Computed values

HSE06 on r2SCAN geometries predicts that a Ga atom (with a share of the trapped electrons; neighbours O at 1.89, 1.94 and 1.95 Å; nearest metal Ga at 2.49 Å; 2.39 Å from the defect) at interstitial H (charge -1; as a hydroxyl; nearest metals Ga at 2.4 Å, Ga at 2.5 Å, Ga at 2.6 Å, Ga at 2.6 Å and Ga at 2.9 Å) in amorphous oxide of Ga and Zn in the atomic ratio 5:1 (remark: such values missed their lab check; a learned potential made the glass; metals trap two of the electrons; includes a lasting rearrangement of the glass) has a C_Q(⁷¹Ga) of -29.5 MHz and an electric field gradient asymmetry parameter of 0.24. LAK on r2SCAN geometries predicts that a Ga atom (bonded to 5 O; 3.44 Å from the defect) at an O vacancy (charge +2; the missing O was bonded to 1 In and 2 Ga; nearest metals Ga at 2.6 Å, In at 2.6 Å, Ga at 2.8 Å, Ga at 3.0 Å and Ga at 3.2 Å) in amorphous 1:4:1 indium-gallium-zinc oxide (remark: such values missed their lab check; a learned potential made the glass; the sign means little, as η is near 1) has a C_Q(⁷¹Ga) of -15.4 MHz. LAK on r2SCAN geometries predicts that a Ga atom (bonded to 4 O; 3.08 Å from the defect) at interstitial H (charge +1; as a hydroxyl; nearest metals Ga at 2.4 Å, In at 2.6 Å, In at 2.7 Å, In at 3.0 Å and Ga at 3.1 Å) in amorphous oxide of In and Ga in the atomic ratio 1:2 (remark: such values missed their lab check; a learned potential made the glass) has a C_Q(⁷¹Ga) of 11.1 MHz. r2SCAN with semicore states gives a Ga atom (bonded to 4 O at 1.81 to 1.91 Å) in amorphous oxide of Ga and Zn in the atomic ratio 2:1 (defect-free, quenched sample 8) (remark: such values missed their lab check; a learned potential made the glass) a C_Q(⁷¹Ga) of 20.1 MHz. r²SCAN predicts that a Ga atom (bonded to 4 O; 3.37 Å from the defect) at an O vacancy holding one H (charge +1; as H on metal; the missing O was bonded to 3 Ga; nearest metals Ga at 1.7 Å, Ga at 2.1 Å, Ga at 2.2 Å, Ga at 3.4 Å and Ga at 3.6 Å) in amorphous oxide of In and Ga in the atomic ratio 1:5 (remark: such values missed their lab check; a learned potential made the glass; the structure isn't a minimum in HSE06) has a C_Q(⁷¹Ga) of -16.1 MHz and an electric field gradient asymmetry parameter of 0.76. r2SCAN with semicore states predicts that a Ga atom (bonded to 4 O at 1.84 to 1.91 Å) in amorphous 3:2:1 indium-gallium-zinc oxide (defect-free, quenched sample 6) (remark: such values missed their lab check; a learned potential made the glass) has a C_Q(⁷¹Ga) of 20.4 MHz. HSE06 on r2SCAN geometries gives a Ga atom (bonded to 4 O; to 5 O without the defect; 2.16 Å from the defect) at an O vacancy (charge 0; the missing O was bonded to 1 Ga and 3 Zn; nearest metals Zn at 1.6 Å, Zn at 1.6 Å, Zn at 1.9 Å, Ga at 2.2 Å and Ga at 3.2 Å) in amorphous oxide of Ga and Zn in the atomic ratio 1:1 (remark: such values missed their lab check; a learned potential made the glass) a C_Q(⁷¹Ga) of 24.2 MHz. LAK on r2SCAN geometries gives a Ga atom (bonded to 4 O; to 5 O without the defect; 2.39 Å from the defect) at an O vacancy (charge 0; the missing O was bonded to 3 Ga; nearest metals Ga at 1.5 Å, Ga at 1.6 Å, Ga at 2.4 Å, In at 3.4 Å and Ga at 3.4 Å) in amorphous oxide of In and Ga in the atomic ratio 1:1 (remark: such values missed their lab check; a learned potential made the glass) a C_Q(⁷¹Ga) of 18.4 MHz. LAK on r2SCAN geometries gives a Ga atom (bonded to 4 O at 1.82 to 1.89 Å) (the 4th highest in coupling of 4 such) in Ga<sub>2</sub>O<sub>3</sub> in the amorphous state (defect-free, quenched sample 8) (remark: such values missed their lab check; a learned potential made the glass) a C_Q(⁷¹Ga) of -22.5 MHz. HSE06 on r2SCAN geometries predicts that a Ga atom (bonded to 4 O; 3.69 Å from the defect) at interstitial H (charge -1; as a hydroxyl; nearest metals Ga at 2.3 Å, In at 2.7 Å, In at 2.8 Å, In at 3.1 Å and Ga at 3.2 Å) in amorphous 2:3:1 indium-gallium-zinc oxide (remark: such values missed their lab check; a learned potential made the glass; it may ionize in a larger cell; metals trap two of the electrons, and in HSE06 such forms are almost never as stable as charge +1) has a C_Q(⁷¹Ga) of 16.4 MHz.